| compound | symmetry | theory | density of states within about 0.2 eV of the Fermi energy [states/eV per atom] |
|---|---|---|---|
| WC-type NbN | P-6m2 | RPBE | 0.111 |